Q: What does r2SCAN+rVV10//rev-vdW-DF2 give for CH₂OH* on Ru(101̄5) bearing 1.2 pre-adsorbed 1,3-cyclohexadiene (chd) molecules per nm² (1.69 nm² cell, chd: 1,3-cyclohexadiene) (remark: the same calculation in rev-vdW-DF2 missed its lab check on clean surfaces; the clean surface's cell may differ in width)?
A: The change in adsorption energy relative to the clean surface (positive = weaker binding) is 0.40 eV.